DFT results

## clean Ru(0001), reaction Ru(chd)(CO)3 → C9H7O3Ru* + H* (by C-H scission; Ru(chd)(CO)3 = tricarbonyl(1,3-cyclohexadiene)ruthenium) at a full inhibitor layer of butanethiol (bound by BuSH → C4H9S* + ½ H2; 5.7 per nm²), less one molecule per cell,, supercell area 1.57 nm², p_gas = 10 Pa
transition-state theory on rev-vdW-DF2//r²SCAN+rVV10 results
remark: not checked against measurements; a product has no bond to the surface, and might desorb; an unconfirmed saddle; assumes that the H is carried off; with estimated vibrations
log10 of the net turnover frequency in s⁻¹ at 150 °C, neglecting competing reactions: -15.8
log10 of the net turnover frequency in s⁻¹ at 250 °C, neglecting competing reactions: -13.6
log10 of the net turnover frequency in s⁻¹ at 350 °C, neglecting competing reactions: -12.0

## bare W(110), reaction [S]* + Hf(NMe2)4 → NMe2* + [S]Hf(NMe2)3* (Hf(NMe2)4 = tetrakis(dimethylamido)hafnium) at a full inhibitor layer of butanethiol (bound by BuSH → C4H9* + S* + ½ H2; 2.7 per nm²), 1.48 nm² cell, gas at 10 Pa
transition-state theory on optB88-vdW//r²SCAN+rVV10 results
remark: not checked against measurements; from a constrained structure, not a true saddle; the product can fall back, so it assumes a further step that takes 1 s; the separated products may be too high; with estimated vibrations
log10 of the net turnover frequency in s⁻¹ at 150 °C, neglecting competing reactions: -15.1
log10 of the net turnover frequency in s⁻¹ at 250 °C, neglecting competing reactions: -16.0
log10 of the net turnover frequency in s⁻¹ at 350 °C, neglecting competing reactions: -16.6

## a-SiO2 with an OH site density of 4.1 sites/nm², reaction OH* + BuPO3H2 → O2P(OH)Bu* + H2O (BuPO3H2 = butylphosphonic acid), supercell area 1.45 nm², p_gas = 10 Pa
transition-state theory on ωB97M-V//r²SCAN+rVV10 results
remark: r2SCAN+rVV10 missed its lab check on sticking probabilities; one patch of a glass that a learned potential made; the slab has a lower form
log10 of the net turnover frequency in s⁻¹ at 150 °C, neglecting competing reactions: 0.5
log10 of the net turnover frequency in s⁻¹ at 250 °C, neglecting competing reactions: 0.8
log10 of the net turnover frequency in s⁻¹ at 350 °C, neglecting competing reactions: -0.1
log10 of the net turnover frequency in s⁻¹ at 450 °C, neglecting competing reactions: -0.7

## amorphous Si3N4 with 4.3 NH2 and 4.3 NH per nm², reaction Ru(tmm)(CO)3 → Ru(tmm)(CO)2* + CO (Ru(tmm)(CO)3 = tricarbonyl(trimethylenemethane)ruthenium) at a full inhibitor layer of dichlorodimethylsilane (bound by SiMe2Cl2 + H* → SiC2H6Cl* + HCl; 2.6 per nm²), less one molecule per cell,, 1.16 nm² cell, gas at 10 Pa
transition-state theory on HSE06-D3(BJ)//r²SCAN+rVV10 results
remark: not checked against measurements; an unconfirmed saddle; its edge-sharing tetrahedra may be unusually reactive; one patch of a glass that a learned potential made; the slab has a lower form; with estimated vibrations
log10 of the net turnover frequency in s⁻¹ at 150 °C, neglecting competing reactions: -15.6
log10 of the net turnover frequency in s⁻¹ at 250 °C, neglecting competing reactions: -12.7
log10 of the net turnover frequency in s⁻¹ at 350 °C, neglecting competing reactions: -10.7

## amorphous HfO2 with 6.7 OH per nm², reaction Hf(NMe2)4 → HfC8H24N4(H)* (in which the surface's O-H bond parts, with what it took from the surface in brackets; Hf(NMe2)4 = tetrakis(dimethylamido)hafnium) at a full inhibitor layer of trimethoxy(propyl)silane (bound by Si(nPr)(OMe)3 + H* → SiC5H13O2* + CH4O; 2.5 per nm²), 1.19 nm² cell, gas at 10 Pa
transition-state theory on ωB97M-V//r²SCAN+rVV10 results
remark: not checked against measurements; an unconfirmed saddle; one patch of a glass that a learned potential made; the product can fall back, so it assumes a further step that takes 1 s; with estimated vibrations
log10 of the net turnover frequency in s⁻¹ at 150 °C, neglecting competing reactions: -19.0
log10 of the net turnover frequency in s⁻¹ at 250 °C, neglecting competing reactions: -19.3
log10 of the net turnover frequency in s⁻¹ at 350 °C, neglecting competing reactions: -19.6

## a-Al2O3 with an OH site density of 7.2 sites/nm², reaction triazole* → triazole at a full inhibitor layer of 1,2,4-triazole (bound by triazole + OH* → C2H2N3* + H2O; 2.7 per nm²), supercell area of 1.11 nm²
transition-state theory on ωB97M-V//r²SCAN+rVV10 results
remark: r2SCAN+rVV10 missed its lab check on layers' densities and losses; one patch of a glass that a learned potential made; the saddle may be that of another motion; the slab has a lower form
log10 of the net turnover frequency in s⁻¹ at 150 °C, neglecting competing reactions: -3.2
log10 of the net turnover frequency in s⁻¹ at 250 °C, neglecting competing reactions: 0.9
log10 of the net turnover frequency in s⁻¹ at 350 °C, neglecting competing reactions: 3.6
log10 of the net turnover frequency in s⁻¹ at 450 °C, neglecting competing reactions: 5.6

## TiN(100) (clean surface), reaction Ru(chd)(CO)3 → Ru(chd)(CO)2* + CO* (Ru(chd)(CO)3 = tricarbonyl(1,3-cyclohexadiene)ruthenium) at a full inhibitor layer of acetylacetone (enol) (bound by Hacac → C5H7O2* + ½ H2; 3.4 per nm²), supercell area 1.78 nm², p_gas = 10 Pa
transition-state theory on optB88-vdW//r²SCAN+rVV10 results
remark: not checked against measurements; from a constrained structure, not a true saddle; its electronic state is in doubt; the final products' energy is unknown; with estimated vibrations
log10 of the net turnover frequency in s⁻¹ at 150 °C, neglecting competing reactions: -34.9
log10 of the net turnover frequency in s⁻¹ at 250 °C, neglecting competing reactions: -28.7
log10 of the net turnover frequency in s⁻¹ at 350 °C, neglecting competing reactions: -24.6

## clean Cu(111), reaction Hf(NMe2)4 → Hf(NMe2)3* + NMe2* (Hf(NMe2)4 = tetrakis(dimethylamido)hafnium) at a full inhibitor layer of benzotriazole (bound by benzotriazole → C6H4N3* + ½ H2; 4.7 per nm²), supercell area 1.48 nm², p_gas = 10 Pa
transition-state theory on optB88-vdW//r²SCAN+rVV10 results
remark: not checked against measurements; a surface atom is drawn up, over an unknown barrier; from a constrained structure, not a true saddle; the final products' energy is unknown; with estimated vibrations
log10 of the net turnover frequency in s⁻¹ at 150 °C, neglecting competing reactions: -37.4
log10 of the net turnover frequency in s⁻¹ at 250 °C, neglecting competing reactions: -31.3
log10 of the net turnover frequency in s⁻¹ at 350 °C, neglecting competing reactions: -27.1